Relaxed structures from a DFT study of an O vacancy near the interface of Hf0.5Zr0.5O2/SiO2 on Si(001)

They can include metastable forms and reference structures, such as a clean host or a free molecule. Learned potentials proposed many of the starting structures, and made any amorphous part.

A periodic cell (H8Hf34O259Si244Zr32, charge +1, net moment 1 μB), relaxed in HSE06:
577
Lattice="10.8885 10.8885 0 -10.8885 10.8885 0 1.0861 -0.355 38.0228" pbc="T T T"
O -7.959 13.691 0.136
O -2.556 8.106 0.215
O 2.853 13.61 0.158
O -2.565 18.994 0.204
Si -1.406 9.251 0.283
Si 4.031 14.733 0.301
Si -1.425 20.15 0.269
Si 2.024 7.018 0.397
Si 4.105 9.376 0.45
Si 1.597 12.609 0.432
Si 2.016 17.956 0.389
Si 1.678 1.801 0.477
Si -3.672 6.968 0.517
Si -6.768 9.401 0.459
Si -3.689 17.859 0.498
Si -1.696 3.573 0.647
Si -3.406 12.691 0.619
Si 7.513 12.685 0.598
Si -1.724 14.456 0.64
Si -6.785 14.773 0.569
Si 0.258 8.128 1.565
Si 2.829 10.936 1.637
Si 0.247 19.042 1.56
Si -2.406 10.897 1.718
Si 8.49 10.901 1.728
Si -8.03 10.966 1.658
Si 5.674 13.668 1.676
Si 3.028 16.35 1.726
Si -2.571 5.384 1.827
Si -5.244 8.187 1.767
Si 5.641 8.191 1.767
Si -5.182 13.627 1.834
Si -2.585 16.276 1.817
Si 0.127 2.784 1.891
Si 2.995 5.481 1.856
Si 0.101 13.648 1.863
Si -1.098 6.792 3.024
Si -9.356 9.546 3.01
Si 1.531 9.53 3.017
Si 4.273 12.264 2.993
Si -1.1 17.685 3.009
Si -6.545 6.798 3.14
Si -3.849 9.568 3.067
Si 7.041 9.572 3.064
Si -6.616 12.238 3.08
Si 1.559 15.048 3.077
Si -1.091 1.293 3.201
Si -3.964 4.106 3.176
Si 1.533 4.168 3.162
Si 4.352 6.833 3.188
Si -1.108 12.18 3.201
Si -3.929 15.016 3.237
Si -2.533 2.708 4.448
Si -7.973 8.194 4.396
Si -2.479 8.165 4.392
Si 2.913 8.214 4.428
Si -5.243 10.888 4.441
Si 5.633 10.917 4.4
Si -7.962 13.632 4.437
Si 2.929 13.629 4.388
Si -2.478 19.055 4.388
Si 0.189 5.503 4.504
Si -10.626 10.84 4.515
Si 0.254 10.836 4.506
Si -2.514 13.596 4.48
Si 0.215 16.378 4.453
Si -5.245 5.467 4.553
Si 5.648 5.482 4.584
Si -1.172 4.09 5.81
Si 4.257 4.09 5.842
Si -3.832 6.835 5.822
Si 7.067 6.848 5.837
Si 1.57 6.857 5.814
Si -6.602 9.526 5.798
Si -1.149 9.5 5.814
Si 4.29 9.56 5.793
Si -9.287 12.257 5.824
Si -3.896 12.253 5.81
Si 1.606 12.262 5.798
Si 6.986 12.254 5.792
Si -1.137 14.984 5.804
Si 4.251 14.97 5.815
Si 1.571 17.737 5.789
Si -1.147 20.388 5.811
Si -2.518 10.887 7.138
Si 8.366 10.89 7.127
Si 2.912 16.364 7.147
Si 0.209 2.73 7.16
Si -2.506 5.451 7.193
Si 2.911 5.481 7.165
Si -5.224 8.181 7.167
Si 0.207 8.168 7.192
Si 5.665 8.202 7.163
Si -7.934 10.903 7.186
Si 2.952 10.92 7.183
Si -5.244 13.62 7.166
Si 0.226 13.618 7.156
Si 5.64 13.621 7.152
Si -2.488 16.341 7.187
Si 0.211 19.049 7.179
Si -1.175 1.363 8.496
Si -3.896 4.084 8.52
Si 1.56 4.12 8.511
Si -6.594 6.804 8.512
Si 4.298 6.818 8.512
Si -9.317 9.528 8.518
Si -3.858 9.548 8.52
Si 1.574 9.539 8.519
Si 7.032 9.557 8.521
Si -6.572 12.269 8.544
Si -1.165 12.254 8.495
Si 4.317 12.277 8.542
Si -3.882 14.976 8.518
Si 1.569 15.008 8.509
Si -1.145 6.811 8.556
Si -1.138 17.701 8.555
Si 0.173 10.875 9.85
Si 11.057 10.87 9.845
Si 2.954 2.788 9.853
Si -5.243 5.446 9.885
Si 0.21 5.448 9.904
Si 5.651 5.452 9.878
Si -7.934 8.182 9.875
Si -2.52 8.181 9.898
Si 2.954 8.189 9.876
Si 8.371 8.184 9.893
Si -5.19 10.915 9.887
Si 5.697 10.921 9.887
Si -2.535 13.6 9.871
Si 8.346 13.6 9.872
Si 2.96 13.681 9.858
Si 0.216 16.335 9.902
Si 1.562 1.382 11.085
Si 1.567 12.275 11.088
Si -1.204 4.089 11.21
Si -3.901 6.821 11.234
Si 1.587 6.827 11.232
Si 6.991 6.824 11.231
Si -6.531 9.537 11.211
Si 4.359 9.54 11.213
Si -1.198 14.978 11.209
Si 1.588 17.713 11.235
Si 4.318 4.11 11.284
Si -1.181 9.544 11.281
Si 9.707 9.543 11.281
Si -3.858 12.251 11.301
Si 7.027 12.253 11.306
Si 4.317 14.998 11.296
Si 0.174 2.658 12.443
Si -7.919 10.978 12.412
Si 2.972 10.979 12.415
Si 0.178 13.548 12.446
Si -2.55 5.469 12.586
Si 2.967 5.522 12.617
Si -5.205 8.187 12.647
Si 0.222 8.179 12.593
Si 5.684 8.186 12.645
Si -2.547 16.359 12.581
Si 2.967 16.411 12.624
Si 0.222 19.067 12.591
Si -2.555 10.856 12.713
Si 8.332 10.855 12.713
Si -5.209 13.624 12.669
Si 5.679 13.623 12.678
Si 1.531 4.048 13.714
Si 1.532 14.937 13.719
Si -9.218 9.611 13.754
Si 1.671 9.611 13.755
Si -1.159 6.822 13.941
Si -6.608 12.207 13.937
Si -1.098 12.218 13.938
Si 4.281 12.205 13.943
Si 9.788 12.217 13.939
Si -1.157 17.711 13.938
Si -3.873 15.02 14.029
Si 7.014 15.02 14.039
Si -6.634 6.93 14.061
Si 4.255 6.928 14.059
Si -3.883 9.486 14.163
Si 7.005 9.485 14.163
Si 2.623 2.524 15.072
Si 0.046 5.186 15.073
Si 2.624 13.412 15.075
Si 0.046 16.076 15.073
Si 0.565 0.192 15.171
Si -2.161 2.977 15.197
Si -7.606 8.784 15.227
Si 3.283 8.782 15.227
Si -5.79 10.409 15.241
Si 5.1 10.406 15.244
Si 0.566 11.081 15.173
Si -2.161 13.868 15.19
Si -5.032 5.778 15.326
Si 5.858 5.774 15.322
Si -2.647 7.853 15.476
Si 8.241 7.851 15.472
O 1.565 1.403 15.611
O 1.565 12.292 15.615
O -1.045 4.09 15.68
O -1.047 14.981 15.677
O -3.824 6.773 15.785
O 7.065 6.77 15.78
H 0.833 5.81 16.158
H 0.832 16.702 16.159
O 3.05 3.337 16.413
O 3.054 14.224 16.415
O -2.723 13.105 16.521
O 8.169 13.1 16.53
O 0.326 10.259 16.575
H -5.512 10.838 16.642
H 5.379 10.831 16.645
O 0.324 21.148 16.573
O 5.127 5.403 16.73
O 2.501 8.661 16.696
O 5.12 16.304 16.734
O 2.499 19.55 16.696
O -1.975 8.115 16.962
O -1.975 19 16.959
Si 1.298 9.373 17.542
Si 1.295 20.261 17.54
O -4.418 14.445 17.939
O 6.474 14.457 17.927
Si 2.583 3.4 17.957
O -0.851 5.941 17.999
Si -3.026 13.625 18.019
Si 7.859 13.629 18.023
Si 2.586 14.286 17.958
O -0.848 16.827 17.997
O 1.066 4.005 18.082
Si 5.309 4.658 18.138
O 1.067 14.889 18.082
Si 5.307 15.551 18.138
Si -1.094 7.53 18.201
O 0.345 8.265 18.233
Si -1.095 18.416 18.198
O 0.342 19.154 18.231
O -1.668 3.504 18.508
O -1.667 14.391 18.504
O 3.82 4.221 18.64
Si -0.388 4.52 18.64
O -8.237 12.809 18.577
O 2.658 12.807 18.578
O 3.821 15.11 18.642
Si -0.387 15.406 18.639
O -8.912 10.271 18.701
O 1.979 10.271 18.704
O -3.405 12.404 18.979
O 7.463 12.421 18.995
O -4.966 5.591 19.317
O 5.927 5.59 19.314
Si -8.83 11.662 19.524
Si 2.064 11.661 19.527
O -1.863 7.768 19.641
O -1.868 18.649 19.636
O 0.553 1.262 19.906
O 0.559 12.153 19.908
O -4.23 10.102 19.988
O 6.645 10.11 19.996
O -0.17 4.761 20.218
O -0.168 15.648 20.216
Si -3.355 11.455 20.267
Si 7.521 11.462 20.276
O -1.767 11.149 20.48
O 9.11 11.152 20.471
Si -4.522 5.22 20.828
Si -4.518 16.111 20.826
O -7.962 11.506 20.874
O 2.932 11.504 20.876
Si -0.511 1.035 21.07
O -3.073 4.584 21.112
Si -0.501 11.926 21.076
O -3.069 15.476 21.115
Si -1.685 8.013 21.235
Si -1.685 18.899 21.229
Hf -4.889 8.817 21.304
Hf 5.997 8.822 21.317
O -4.538 6.69 21.531
O 6.352 6.693 21.529
O -5.604 15.073 21.471
O 5.282 15.069 21.476
O -0.516 8.969 21.621
O -0.511 19.855 21.6
O 3.262 5.787 21.717
O -3.82 12.126 21.652
O 7.067 12.123 21.669
O 3.261 16.67 21.709
Zr -1.171 4.489 21.823
Zr -1.164 15.376 21.825
O -0.862 2.423 21.906
O -6.732 8.258 21.949
O 4.154 8.263 21.945
O -0.855 13.313 21.91
O -3.035 8.588 22.041
O 7.859 8.588 22.04
O -1.559 6.612 22.098
O -1.552 17.501 22.098
O 2.85 3.182 22.2
Si 3.897 4.393 22.232
O 1.561 7.716 22.195
O 2.851 14.063 22.202
Si 3.893 15.277 22.234
O 1.561 18.601 22.182
O 0.136 0.295 22.364
Si 3.025 7.211 22.421
O 0.155 11.19 22.367
Si 3.023 18.092 22.415
O -5.453 10.27 22.598
O 5.435 10.272 22.616
Hf -7.764 11.955 22.779
Hf 3.13 11.956 22.782
Zr 0.694 20.132 23.141
O 0.39 4.817 23.172
Zr 0.698 9.252 23.154
O 0.394 15.696 23.179
O -8.302 9.993 23.296
O 2.596 9.996 23.311
Zr -3.308 6.65 23.358
Zr -3.305 17.542 23.354
Hf -4.307 11.764 23.539
Hf 6.58 11.763 23.558
O -6.008 12.831 23.578
O 4.877 12.825 23.602
O 1.58 1.848 23.744
O 1.592 12.733 23.76
O 3.85 4.609 23.892
O -4.424 5.032 23.873
O 3.845 15.501 23.892
O -4.423 15.923 23.871
Hf -0.46 1.57 23.957
O -2.036 4.892 23.971
Hf -0.45 12.462 23.969
O -2.478 12.885 24.03
O 8.406 12.889 24.036
O -2.035 15.781 23.969
O 3.345 7.222 24.093
O -5.012 7.619 24.107
O 5.88 7.624 24.103
Zr -6.445 9.209 24.14
O 3.339 18.105 24.086
Hf 1.844 3.856 24.191
Zr 4.443 9.218 24.164
Hf 1.847 14.738 24.212
O 0.579 7.853 24.715
O 0.578 18.737 24.701
Zr -0.464 6.043 24.767
O -2.168 7.456 24.829
O -0.251 10.661 24.787
O 10.627 10.663 24.791
Zr -0.464 16.931 24.766
O -2.17 18.351 24.827
O -4.648 10.177 24.915
O 6.237 10.181 24.937
Hf 5.04 5.944 25.036
Hf 5.037 16.826 25.039
O -7.182 11.237 25.101
O 3.709 11.228 25.137
Zr -3.379 14.523 25.057
Zr 7.507 14.526 25.068
O 0.103 3.093 25.284
O 0.114 13.974 25.302
O 1.384 5.497 25.485
O -4.326 12.595 25.542
O 1.383 16.388 25.489
O 6.568 12.596 25.561
Zr -6.358 13.113 25.721
Zr 4.532 13.098 25.759
O 2.695 3.03 25.922
O 2.703 13.922 25.946
O -5.305 14.928 25.988
O 5.583 14.927 25.989
Hf 2.145 18.224 26.048
Hf 2.146 7.337 26.054
O -7.194 8.79 26.053
O 3.701 8.784 26.078
O -4.184 6.282 26.382
O 6.702 6.286 26.383
O 3.755 6.059 26.561
O -2.251 9.755 26.567
O 8.621 9.771 26.58
O 3.755 16.954 26.566
O -1.094 6.007 26.654
O -1.099 16.902 26.65
Hf -2.578 7.582 26.834
Hf 8.304 7.595 26.829
Hf -0.342 10.456 26.83
Hf 10.527 10.458 26.828
Zr -4.039 10.635 26.772
Zr 6.822 10.654 26.805
O 1.458 0.804 26.932
O 1.275 9.138 26.933
Zr -7.868 10.493 26.93
O 1.471 11.684 26.933
O 1.262 20.032 26.911
O -2.902 3.762 26.97
Zr 3.031 10.483 26.972
O -2.903 14.647 26.959
O -0.942 1.488 27.119
O -0.942 12.37 27.108
Hf 0.919 2.745 27.16
Hf 0.934 13.623 27.199
O -6.196 11.818 27.374
O 4.712 11.803 27.401
O -4.362 8.821 27.615
O 6.522 8.82 27.622
Zr -4.386 15.828 27.949
Zr -4.39 4.939 27.951
O 1.888 6.887 28.098
O -0.922 7.926 28.101
O 1.879 17.772 28.092
O -0.916 18.825 28.084
O -3.616 12.029 28.205
O 7.272 12.047 28.228
O -0.49 3.921 28.264
O -0.501 14.824 28.259
O 2.235 3.778 28.366
Hf -2.015 13.41 28.427
Hf 8.869 13.409 28.447
O 2.244 14.665 28.392
Zr 3.355 5.497 28.539
O -5.987 14.571 28.53
O 4.911 14.574 28.528
O -2.854 6.177 28.608
Zr 3.351 16.376 28.551
O -2.85 17.067 28.602
Hf -0.92 5.873 28.81
Hf -0.915 16.778 28.797
O -5.686 6.42 28.906
O 5.206 6.42 28.909
O -8.113 9.692 28.896
O -0.27 10.344 28.927
O 10.605 10.333 28.945
O 2.771 9.712 28.963
Zr 0.838 19.421 29.031
Zr 0.819 8.525 29.05
Zr -5.304 12.752 29.187
Zr 5.605 12.789 29.263
Hf -5.128 8.352 29.444
O 0.937 1.847 29.503
Hf 5.783 8.35 29.458
O 0.913 12.77 29.454
O -3.586 14.362 29.463
O 7.299 14.36 29.482
O -5.528 10.466 29.678
O 5.408 10.478 29.7
O -7.158 12.388 29.968
O 3.739 12.405 29.968
Hf 2.367 2.992 30.241
O 0.179 6.944 30.193
O 0.185 17.869 30.189
O 9.253 12.744 30.33
O -1.639 12.77 30.325
Hf 2.359 13.866 30.282
O 2.881 5.129 30.427
O 7.398 8.234 30.442
O 2.89 16.01 30.441
O -3.53 8.25 30.457
Hf -7.331 10.344 30.562
Hf 3.62 10.375 30.595
Zr 0.002 11.381 30.653
Zr 10.866 11.382 30.651
O -1.323 4.641 30.826
O -1.316 15.558 30.839
O -6.499 8.48 30.954
O 4.438 8.493 30.983
O 0.881 9.37 30.97
O 1.017 20.29 30.963
O -5.011 13.299 31.262
O 5.855 13.398 31.335
Zr -2.91 14.139 31.444
Zr 7.924 14.138 31.482
O 1.086 3.691 31.737
O 1.97 11.743 31.682
O -8.772 11.752 31.788
O 1.077 14.593 31.752
Si -0.289 4.493 32.044
Si -3.174 8.446 32.014
Si 7.748 8.429 32.003
O 3.534 3.396 32.061
O 3.523 14.292 32.135
Si -0.282 15.411 32.06
O -3.839 15.798 32.138
O -3.779 4.952 32.178
Hf 0.27 7.877 32.225
O -1.671 18.78 32.248
Hf 0.317 18.78 32.212
O 2.409 7.236 32.344
O -1.715 7.889 32.27
O -3.421 9.99 32.408
O 7.497 9.97 32.396
O -1.007 11.033 32.378
O 9.909 11.011 32.388
O 2.436 18.145 32.363
Zr 2.507 5.225 32.529
Si -5.986 13.626 32.462
Zr 2.54 16.097 32.55
Si 4.836 13.499 32.604
O 0.355 5.821 32.687
O -3.076 12.634 32.722
O 7.837 12.607 32.712
O 0.372 16.736 32.693
O -4.363 7.62 32.849
O 6.558 7.6 32.827
O 3.231 9.851 32.778
O -7.37 9.964 32.845
O 4.764 5.979 33.019
Hf -6.756 7.956 33.039
Hf 4.084 7.973 33.04
Si 8.43 11.148 33.025
Si -2.476 11.171 33.017
O 4.26 12.023 32.977
O 4.778 16.858 33.046
Si 2.756 11.372 33.076
O -1.079 3.594 33.172
Si -4.466 5.963 33.195
Si 6.412 5.957 33.163
Si -8.054 11.376 33.179
O -1.089 14.509 33.175
O -6.548 12.254 33.407
O -5.413 14.275 33.843
O 5.434 14.207 33.944
O 0.314 8.711 34.023
O 0.325 19.633 34.007
O 1.93 11.676 34.394
O 1.993 0.738 34.495
O 2.467 5.224 34.488
O 2.475 16.146 34.501
O -3.665 5.868 34.605
O -2.656 10.995 34.644
O 8.263 10.972 34.643
O -3.654 16.731 34.566
Si -0.908 3.44 34.829
Si -0.888 14.343 34.834
O 3.458 7.623 34.898
Si -5.995 13.144 34.857
O 3.464 18.554 34.891
O 0.609 2.849 35.19
O 0.622 13.765 35.183
O -1.589 7.46 35.349
O -2.111 13.426 35.338
O 8.781 13.407 35.338
O -1.596 18.361 35.315
O -1.236 4.91 35.388
O 3.485 13.428 35.422
O -1.231 15.811 35.394
Si -0.11 19.052 35.442
O 3.458 2.589 35.478
Si 2.49 6.466 35.535
Si -0.097 8.136 35.465
Si 1.963 12.833 35.541
Si 5.111 13.685 35.472
Si 2.487 17.4 35.526
Si 1.92 1.943 35.6
Si -2.375 6.068 35.586
O -4.742 12.469 35.57
O 6.199 12.461 35.609
Si -2.378 16.966 35.56
Si 7.809 12.141 35.662
Si -3.082 12.172 35.655
O 0.985 6.99 35.818
O 0.977 17.915 35.799
O -0.051 9.212 36.707
O 5.439 14.684 36.717
O -0.076 20.12 36.694
O 2.919 5.89 36.994
O 1.882 12.139 36.998
O 2.906 16.836 36.987
O -3.02 16.914 37.048
O 1.912 1.292 37.066
O -3.004 6.004 37.077
O 8.163 11.704 37.161
O -2.844 11.769 37.177
H -0.142 3.643 37.334
H -5.04 9.616 37.265
H 5.831 9.588 37.255
H -0.185 14.512 37.32
O -6.781 7.933 38.005
O 4.12 7.874 38.005
